{"formula": "BaCdPF", "sg": "P4/nmm", "xc": "HSE06@PBE", "computed E_g^dir [eV]": 1.857}
{"formula": "cobalt nickel silicide (Co4NiSi10)", "sg": "C2/m", "case": "neutral V(Si) center (site 3 of 5), 45 atoms per supercell", "xc": "DFT (PBE)", "average DOS within approximately ±0.4 eV of the Fermi level [states/eV per atom]": 0.329}
{"formula": "tantalum arsenide (TaAs)", "sg": "I4_1md", "case": "(110) surface plane, 6.1 Å thick film", "xc": "hybrid DFT (HSE06)", "VBM depth below vacuum [eV]": 4.21}
{"formula": "lacunar spinel V4GaS8(001) surface", "sg": "F-43m", "case": "9.8 Å thick film", "xc": "DFT (PBEsol)", "workfunction [eV]": 5.08}
{"formula": "intermetallic TiFe3Co2(100) surface", "sg": "Cmmm", "case": "6.0 Å thick film", "xc": "EAM (force field)", "surface energy σ [J/m2]": 1.76}
{"formula": "BiSbI6", "sg": "R3", "xc": "GLLB-SC", "electron effective mass m* [m0]": 0.55}
{"formula": "hafnia (HfO2)", "sg": "P4_2/nmc", "case": "(100) surface plane, 7.1 Å thick film", "xc": "DFT (PBE)", "conduction band minimum below the vacuum level [eV]": 2.19, "measured": "HfO2 (phase not stated): electron affinity = 2.7 eV"}
{"formula": "WMoS2Se2", "sg": "P-6m2", "case": "Sc(W) center, substituted fraction x = 1/4", "xc": "r2SCAN+rVV10", "substitution energy [eV]": -0.45}
{"formula": "AgGaSSe", "sg": "Cc", "xc": "PET-MAD-S 1.6 (machine-learned potential)", "cell volume per atom [Å3/atom]": 23.1}
{"formula": "tantalum vanadium nitride (TaVN2)", "sg": "P-6", "xc": "DFT (PBEsol)", "cell volume per atom [Å3/atom]": 10.3}
{"formula": "niobium tungsten selenide (NbWSe4)", "sg": "P-6m2", "case": "neutral V(W) center, pure-element reservoirs, 24-atom supercell", "xc": "PET-OMat-S (machine-learned potential)", "remark": "doubtful: it includes the strain energy of another functional's geometry", "E_form [eV]": 4.31}
{"formula": "In6P2As3Sb", "sg": "Cm", "xc": "DFT (PBE)", "transverse acoustic velocity v_T in polycrystalline form [km/s]": 2.199, "Debye characteristic temperature from elastic data [K]": 236.0}
{"formula": "Ga2AlAs2Sb", "sg": "P3m1", "case": "(11-20) surface, 6.3 Å film", "xc": "DFT (PBE)", "surface energy σ [J/m2]": 0.55}
{"formula": "rocksalt table salt(001) surface", "case": "11.2 Å thick film", "xc": "DFT (PBE)", "remark": "doubtful: it includes the strain energy of another functional's geometry", "surface energy σ [J/m2]": 0.13, "measured": "surface energy = 0.3 J/m² ((001) face, extrapolated to 0 K, cleavage or contact angle)"}
{"formula": "Pd", "sg": "Fm-3m", "xc": "DFT (PBE)", "remark": "doubtful", "average DOS within approximately ±0.4 eV of the Fermi level [states/eV per atom]": 1.650}
{"formula": "GaBP2", "sg": "P3m1", "xc": "DFT (PBEsol)", "remark": "doubtful: the gap is so narrow that the bands may be inverted", "orientationally averaged effective hole mass (harmonic average) [m0]": 0.320}
{"formula": "GeSnSTe", "sg": "Amm2", "case": "two-dimensional crystal, 1 ML", "xc": "rev-vdW-DF2", "remark": "doubtful", "VBM depth below vacuum [eV]": 4.50}
{"formula": "niobium vanadium carbide (NbVC)", "sg": "P3m1", "case": "(11-20) surface plane, 6.0 Å thick film", "xc": "DFT (LDA)", "workfunction [eV]": 3.70}
{"formula": "gallium aluminum phosphide (Ga2AlP3)", "sg": "P3m1", "case": "Si(Ga) center (site 2 of 2), 25% Si substitution", "xc": "DFT (PBEsol)", "a [Å]": 3.875, "length of lattice vector c [Å]": 9.196, "average distance from the impurity site to the 4 nearest atoms [Å]": 2.285, "relative change in volume per atom [%]": -1.385}
{"formula": "ordered Ga0.5Al1.5O3", "sg": "R3", "case": "neutral V(O) center (site 1 of 2), pure-element reservoirs, 40-atom supercell", "xc": "SevenNet-l3i5 (machine-learned potential)", "E_form [eV]": 5.84}
{"formula": "B2 TaMo(110) surface", "case": "4.5 Å thick film", "xc": "DFT (PBEsol)", "⟨d_NN⟩ [Å]": 2.642, "z_max − z_min of the slab's atomic positions [Å]": 2.103, "shortest interatomic distance [Å]": 2.642}
{"formula": "Pb3S2Se", "sg": "P-3m1", "case": "neutral S(Se) center, pure-element reservoirs, 36-atom supercell", "xc": "WC", "remark": "doubtful: it includes the strain energy of another functional's geometry", "E_form [eV]": -0.12}
{"formula": "intermetallic RhCo", "sg": "P-6m2", "xc": "DFT (PBE)", "remark": "without LO-TO splitting", "top zone-centre optical mode [cm^-1]": 258}
{"formula": "beryllium zinc sulfide (BeZnS2)", "sg": "P-4m2", "xc": "DFT (PBE)", "computed bandgap energy [eV]": 3.18}